Simulation summary

| compound | space group | system | theory | remark | result | experiment |
|---|---|---|---|---|---|---|
| In2 Sn1 Te3 | P3̄m1 | spin-orbit: if heavy | Eliashberg theory (on r2SCAN's linear response, with PBEsol's spin-orbit correction) | - | superconducting critical temperature T_c from the isotropic Eliashberg equations 4.7 K; T_c (anisotropic Eliashberg, r2SCAN, any SOC correction included) 4.7 K; electron-phonon interaction constant λ 0.94; logarithmic moment ω_log of the Eliashberg spectral function at the r2SCAN level, after any spin-orbit correction 7.6 meV; electronic heat capacity coefficient calculated with r2SCAN, after any correction for spin-orbit interaction 12.29 mJ/(mol K²); r2SCAN London penetration depth λ_L in the clean limit, including any SOC correction 65 nm | - |
| Be1 Hf1 Si1 | P6₃/mmc | - | DFT-r2SCAN | - | lowest principal value of ρ_e-ph at room temperature from the r2SCAN functional 12.56 micro-ohm cm; resistivity anisotropy ρ_max/ρ_min (r2SCAN) 1.04; phonon-limited resistivity at 77 K from the Ziman formula (r2SCAN) 1.45 micro-ohm cm; r2SCAN phonon-limited TCR at room temperature 0.426 % per K; Drude momentum relaxation time at room temperature calculated with r²SCAN 48.2 fs; r2SCAN plasma frequency 2.81 eV | - |
| As4 Sr3 | Fdd2 | (100) face | r2SCAN+rVV10 | - | specific surface energy 0.69 J/m² | - |
| ScSbS3 | Pnma | - | r2SCANh | - | calculated bandgap energy 1.97 eV | - |
| Be1 Mo1 Si2 Tc4 | I4/mcm | - | DFT-r2SCAN | - | ρ 8.85 g/cm^3; energy relative to competing phases 47 meV atom⁻¹; cohesive energy 5.84 eV per atom; Fermi-level density of states 0.89 per eV per atom | - |
| As1 Hf1 Ir1 | Pnma | (210) face | r2SCAN+rVV10 | - | E_vac − E_F 4.35 eV | - |
| Nb3Mo2TcAl2 | C2 | - | r2SCAN, for the best-conducting or the mean polarisation | above a zero of ε1 at 0.17 eV that is too damped to count | ħω_p of the lowest plasmon (most conductive polarisation or polarisation average) 20.41 eV | - |
| MgHg2 | I4/mmm | - | DFT-PBEsol | - | formation enthalpy -0.22 eV per atom | formation enthalpy = -60.5 kJ/mol (298 K, Knudsen effusion mass spectrometry) |
| OsSi2S2 | P21/c | - | G0W0 from r2SCAN (with r2SCAN's spin-orbit coupling added) | - | calculated lowest direct energy gap at the G0W0 level including spin–orbit interaction 1.37 eV; calculated energy of the minimum direct gap above E_g in G₀W₀ with SO coupling 0.18 eV | - |
| S2 Se1 Zr1 | P2₁/m | - | r2SCAN+rVV10 | - | calculated bandgap energy 0.87 eV | - |
| Ir1 Ni1 Si1 | Pnma | - | DFT-r2SCAN | - | magnetic moment 0.00 μB/atom | - |
| BiInTe2 | R-3m | (0001) surface | r2SCAN+rVV10 | - | valence band maximum below the vacuum level 4.28 eV | - |
| Ni4Nb2O9 | Pnna | - | r2SCAN+U | - | formation enthalpy -2.07 eV per atom | - |
| B4 Ba3 Be4 O21 Si4 | P2₁ | - | DFT-HSE06 | - | calculated bandgap energy 7.86 eV | - |
| TiVAl4B12 | P6/mmm | - | DFT-r2SCAN | the magnetic order is undecided | magnetic moment 0.03 μB/atom | - |
| PdZrS2 | P3m1 | - | G0W0 from r2SCAN, with spin-orbit coupling where it matters, averaged at 300 K, over all directions | - | mean effective mass of conduction electrons from one-shot GW 1.24 mₑ | - |
| C6 Hf1 Nb2 Ta9 | P31m | - | r2SCAN, intrinsic part, bands filled at 300 K | two meshes differ by 19 | r2SCAN spin Hall conductivity with spin polarization parallel to the spin current 27 ħ/e S/cm | - |
| Fe2 Rh1 | I4/mmm | (101) face | DFT-r2SCAN | - | E_vac − E_F 4.11 eV | - |
| Al3 Fe2 K1 Te2 | P2/c | - | DFT-r2SCAN | - | mean atomic volume 22.1 Å³/atom | - |
| Cu1 La1 O3 | C2/m | - | r2SCAN+U | the magnetic order is undecided | maximum local magnetic moment 0.26 Bohr magnetons; μ_0M_s 0.08 T; magnitude of the spin polarisation of the Fermi-level density of states 74 %; energy advantage of parallel spin alignment over the best alternative arrangement 3 meV per magnetic atom | - |
| Mo14 Nb17 O16 | P4/mmm | without spin polarization | DFT-r2SCAN | - | formation enthalpy -1.48 eV per atom | - |
| orthorhombic yttrium fluoride | Pnma | - | DD-r2SCANH with spin-orbit coupling | - | energy by which the lowest direct gap exceeds the band gap with the DD-r2SCANH functional 0.00 eV | - |
| CuCrO₂ (cuprous chromite) | R3̄m | - | DFT-r2SCAN | - | ρ 5.66 g/cm^3; energy relative to competing phases -47 meV atom⁻¹; cohesive energy 5.03 eV per atom | - |
| Rh2Th2O7 | Fd-3m | - | DFT-HSE06 | - | mean atomic volume 12.8 Å³/atom | - |